tetragonal Pd4Pb in No. 87
functional: DFT (r2SCAN)
density: 12.82 g/cc
signed distance to the hull of all other phases (positive above): 18 meV atom⁻¹
atomisation energy per atom: 4.08 eV per atom
total DOS at the Fermi energy: 0.49 per eV per atom

tetragonal TaNi6Sn in No. 123
functional: DFT (r2SCAN)
density: 11.02 g/cc
signed distance to the hull of all other phases (positive above): 6 meV atom⁻¹
atomisation energy per atom: 5.13 eV per atom
total DOS at the Fermi energy: 0.51 per eV per atom

CrB-type CaSi in No. 63
functional: DFT (r2SCAN)
density: 2.39 g/cc
signed distance to the hull of all other phases (positive above): -62 meV atom⁻¹
atomisation energy per atom: 3.98 eV per atom
total DOS at the Fermi energy: 0.37 per eV per atom
experiment: density = 2.39 g/cm³ (orthorhombic, 298 K)

hexagonal KMgCl3 in No. 194
functional: r2SCAN+rVV10
density: 2.27 g/cc
atomisation energy per atom: 3.59 eV per atom
experiment: KMgCl3 (phase not stated): density = 2.2 g/cm³